Simulation summary

formula	system	method	remark	non-dissociative adsorption energy (negative if bound) [eV]
clean Ru(0001) surface	HfCl4 adsorbed on a full inhibitor layer of trimethylamine (bound by NMe3 → C3H8N* + ½ H2; 3.2 per nm²), less one molecule per cell,, 1.57 nm² surface unit cell	r²SCAN+rVV10	not checked against measurements	-2.49
methylated amorphous SiO2 (a model of SiOCH), with 2.8 Si-CH3 and 1.4 OH per nm²	H2 adsorbed on a full inhibitor layer of (diethylamino)trimethylsilane (bound by SiMe3(NEt2) + H* → SiC3H9* + C4H11N; 0.7 per nm²), 1.45 nm² cell	r²SCAN+rVV10	this method missed its lab check on layers' densities and losses; one patch of a glass that a learned potential made; the slab may have a lower form	-0.07
non-crystalline Si3N4 with 4.3 surface NH2 and 4.3 surface NH per square nanometer	(2,4-dimethylpentadienyl)(ethylcyclopentadienyl)ruthenium adsorbed on a full inhibitor layer of acetylacetone (enol) (bound by Hacac + NH2* → C5H7O2* + NH3; 3.4 per nm²), less one molecule per cell,, 1.16 nm² surface unit cell	rev-vdW-DF2//r²SCAN+rVV10	not checked against measurements; crowded by its periodic images; one patch of a glass that a learned potential made; the slab has a lower form	-0.79
a-Al2O3 with an OH site density of 7.2 sites/nm²	bis(ethylbenzene)molybdenum adsorbed on a full inhibitor layer of acetic acid (bound by AcOH + OH* → C2H3O2* + H2O; 5.4 per nm²), less one molecule per cell,, 1.11 nm² surface unit cell	rev-vdW-DF2//r²SCAN+rVV10	not checked against measurements; one patch of a glass that a learned potential made; the reference layer relaxed to a lower form; the slab has a lower form	-0.57
clean Cu(111) surface	SiH2I2 adsorbed on a full inhibitor layer of aniline (bound by aniline → C6H6N* + ½ H2; 5.4 per nm²), less one molecule per cell,, 1.48 nm² surface unit cell	rev-vdW-DF2//r²SCAN+rVV10	not checked against measurements	-0.36
bare W(110)	trimethylaluminium adsorbed on a full inhibitor layer of aniline (bound by aniline → C6H6N* + ½ H2; 2.0 per nm²), 1.48 nm² cell	rev-vdW-DF2//r²SCAN+rVV10	not checked against measurements	-1.18
clean Mo(110) surface	MoO2Br2 adsorbed on a full inhibitor layer of (dimethylamino)trimethylsilane (bound by SiMe3(NMe2) → SiC5H14N* + ½ H2; 2.0 per nm²), 1.54 nm² surface unit cell	rev-vdW-DF2//r²SCAN+rVV10	not checked against measurements; the inhibitors move aside, over an unknown barrier	-4.40
bare TiN(100)	tricarbonyl(2,3-dimethylbutadiene)ruthenium adsorbed on a full inhibitor layer of aniline (bound by aniline → C6H6N* + ½ H2; 4.5 per nm²), less one molecule per cell,, 1.78 nm² cell	rev-vdW-DF2//r²SCAN+rVV10	not checked against measurements	-0.26
a-HfO2 with an OH site density of 6.7 sites/nm²	phenylphosphonic acid adsorbed, 1.19 nm² surface unit cell	HSE06-D3(BJ)//r²SCAN+rVV10	not checked against measurements; one patch of a glass that a learned potential made	-2.25